Calculated properties

With MACE-MPA-0 (machine-learned potential), we obtain for MoN₂Ti₂V [Imm2, No. 44] (-3% uniaxial strain along [001]) (remark: without LO-TO splitting) a highest Γ-point phonon frequency of 595 cm⁻¹.
Calculations on CGeSn₂ [P6₃mc, No. 186] (-3.6% biaxial strain in the (10-10) plane) with DFT (LDA) (remark: without LO-TO splitting) yield a highest Γ-point phonon frequency of 589 cm⁻¹.
Calculations on PbGeSi6 [Cm] with DFT (LDA) (remark: without LO-TO splitting) yield a highest Γ-point phonon frequency of 480 cm⁻¹.
Calculations on AuF2 [Cmce] (+1% uniaxial strain along [001]) with r2SCAN+D3(BJ) (remark: without LO-TO splitting) yield a highest Γ-point phonon frequency of 492 cm⁻¹.
Calculations on Ir₃Zn [P4/mmm, No. 123] with MACE-MPA-0 (machine-learned potential) (remark: without LO-TO splitting) yield a highest Γ-point phonon frequency of 179 cm⁻¹.
Calculations on IrRuSi₂Sr [I4̄m2, No. 119] with DFT-PBEsol (remark: without LO-TO splitting) yield a highest Γ-point phonon frequency of 385 cm⁻¹.
Calculations on CdPd [Pnma, No. 62] with DFT-HSE06 (remark: without LO-TO splitting) yield a highest Γ-point phonon frequency of 177 cm⁻¹.
Calculations on F₆MnSn [R3̄, No. 148] with PET-OMat-S (machine-learned potential) (remark: not the ground state; without LO-TO splitting) yield a highest Γ-point phonon frequency of 569 cm⁻¹.